{"formula": "amorphous mixed oxide of indium, gallium and zinc in the atomic proportions 2:3:1", "case": "O atom (bonded to 2 In, 1 Ga and 1 Zn at 1.96 to 2.48 Å), quenched sample no. 2, free of defects", "xc": "HSE06 on r²SCAN geometries", "remark": "such values missed their lab check; a learned potential made the glass", "¹⁷O quadrupolar coupling constant C_Q [MHz]": 3.75}
{"formula": "a-SiO₂ slab with 4.1 surface OH per nm²", "case": "reaction O-H* + Hf(NMe2)4 → O-Hf(NMe2)3* + HNMe2 (Hf(NMe2)4 = tetrakis(dimethylamido)hafnium) at a full inhibitor layer of 1,3-diisopropylimidazol-2-ylidene (bound by IiPr + H* → C9H17N2*; 0.7 per nm²), 1.45 nm² surface unit cell, gas-phase pressure of 10 Pa", "xc": "transition-state theory on r²SCAN+rVV10", "remark": "not checked against measurements; from a constrained structure, not a true saddle; one patch of a glass that a learned potential made; the slab has a lower form; with estimated vibrations", "common logarithm of the net per-site reaction rate in s⁻¹ at 150 °C, competition from other reactions ignored": 4.1, "common logarithm of the net per-site reaction rate in s⁻¹ at 250 °C, competition from other reactions ignored": 4.1, "common logarithm of the net per-site reaction rate in s⁻¹ at 350 °C, competition from other reactions ignored": 3.4}
{"formula": "bcc Mo(110) / C11b Re2Al(103) junction", "case": "bottom-up layer order, 6:2 surface-cell ratio, up to 2.8% applied strain, close-packed rows parallel", "xc": "LAK + Landauer transport", "remark": "the same calculation in r2SCAN missed its lab check on sharp joins of pure metals; an idealized interface", "Sharvin-corrected specific resistance [fΩ m²]": 1.89, "mean electron reflectance for upward incidence from the lower Mo [%]": 72.8, "⟨R⟩ from the top Re₂Al side [%]": 46.4, "Landauer conductance per unit cross-sectional area [×10¹⁵ S/m²]": 0.3156}
{"formula": "amorphous In-Ga-Zn oxide (In:Ga:Zn = 5:1:3)", "case": "In atom (bonded to 5 O at 2.11 to 2.17 Å), defect-free, quenched sample 1", "xc": "r²SCAN with semicore states", "remark": "such values missed their lab check, which had only other elements; a learned potential made the glass", "¹¹⁵In quadrupolar coupling constant C_Q [MHz]": 149}
{"formula": "indium zinc oxide (amorphous, 1 In per 2 Zn)", "case": "O atom (bonded to 2 In and 2 Zn; 2.90 Å from the defect) at an O vacancy (charge 0; the missing O was bonded to 2 In and 2 Zn; nearest metals In at 2.0 Å, Zn at 2.0 Å, Zn at 2.1 Å, In at 2.4 Å and Zn at 3.4 Å)", "xc": "HSE06 on r²SCAN geometries", "remark": "such values missed their lab check; a learned potential made the glass; it may ionize in a larger cell", "¹⁷O quadrupolar coupling constant C_Q [MHz]": 3.66}
{"formula": "amorphous mixed oxide of indium, gallium and zinc in the atomic proportions 5:1:6", "case": "O atom (bonded to 2 In and 1 Zn; 2.63 Å from the defect) at interstitial H (charge +1; as a hydroxyl; nearest metals In at 2.6 Å, In at 2.6 Å, In at 2.7 Å, In at 2.8 Å and Zn at 3.5 Å)", "xc": "r²SCAN", "remark": "such values missed their lab check; a learned potential made the glass; includes a lasting rearrangement of the glass; the sign means little, as η is near 1", "¹⁷O quadrupolar coupling constant C_Q [MHz]": -5.13, "EFG asymmetry parameter η": 0.91}
{"formula": "the reaction Mo(C6H6)2* + O* → Mo(cyclo[CCHCHCHCHCH])(C6H6)* + OH* on Mo(110)", "xc": "rev-vdW-DF2", "remark": "this method missed its lab check", "Ea relative to separately adsorbed reactants [eV]": 1.35}
{"formula": "the gas-phase dissociative ionization e⁻ + MoSF4 → MoSF3⁺ + F + 2 e⁻", "xc": "ωB97M-V//ωB97X-D3(BJ)", "remark": "not checked against measurements", "minimum energy thermochemically required for the reaction at 0 K [eV]": 12.95}
{"formula": "amorphous mixed oxide of indium, gallium and zinc in the atomic proportions 2:2:1", "case": "O atom (bonded to 2 In, 1 Ga and 1 Zn; 3.40 Å from the defect) at interstitial H (charge -1; as a hydroxyl; nearest metals In at 2.5 Å, Zn at 2.5 Å, In at 2.9 Å, Zn at 3.0 Å and In at 3.2 Å)", "xc": "r²SCAN", "remark": "not checked against measurements; a learned potential made the glass; metals trap two of the electrons, and in HSE06 such forms are almost never as stable as charge +1; includes a lasting rearrangement of the glass; without the cell's charged background, about 0.2 eV higher per unit of positive charge; with the core hole its sign may differ", "initial-state chemical shift of the O 1s binding energy from its mean in the defect-free film [eV]": -0.29, "initial-state ΔBE(O 1s) vs. the same atom without the defect [eV]": -0.03}
{"formula": "α-PbO₂-type TiO₂ supercell (16 formula units) containing 2 Al on the Ti sublattice and 1 oxygen vacancy", "case": "most stable configuration found, fully relaxed cell", "xc": "r²SCAN+rVV10", "remark": "this method missed its lab check; these methods wrongly put other TiO2 phases below rutile; the α-PbO2-type cell's phonons weren't tested", "total-energy difference (this phase minus rutile) [meV per formula unit]": 24.6}
{"formula": "dissociation of GaH(PH₃) into Ga(PH₃) and H in the gas phase", "xc": "ωB97M-V//ωB97X-D3(BJ)", "remark": "not checked against measurements", "energy required to break the bond at T = 0 K [eV]": 2.84}
{"formula": "amorphous Si₂N₂O with 1.7 NH₂/nm², 3.4 OH/nm² and 3.4 NH/nm²", "case": "band of the O-H stretch of hydrogen-bonded OH bonded to Si (mixed with the N-H stretch of hydrogen-bonded NH bonded to two Si; the lower in wavenumber of 2 such; one mode per cell), cell area 1.2 nm²", "xc": "r²SCAN+rVV10", "remark": "one small patch, and a learned potential made the glass", "mean bond distance of the stretching bonds [Å]": 0.973, "Cartesian spring constant between the bonded atoms along the internuclear axis [eV/Å²]": 43.7, "relative weight of the specified vibration in the band [%]": 66, "H···N hydrogen-bond length [Å]": 2.07}